Simulation summary

Calculations on ZnTe(001) covered by Na with r2SCAN with HSE06 band edges (remark: this method failed a lab check: a barrier's change between two contacts on one III–V crystal; this method failed a lab check: a barrier's change between two nitrides or other such compounds on Si or Ge) yield a barrier height ΦBn of 0.268 eV and a barrier height ΦBp of 1.69 eV. Calculations on the single-layer SnSe/NiAl(110) interface with r2SCAN+rVV10 with HSE06 band edges (remark: this method failed a lab check: a barrier's change between two contacts, against spectra) yield a barrier height ΦBn of 0.804 eV and a barrier height ΦBp of 0.741 eV.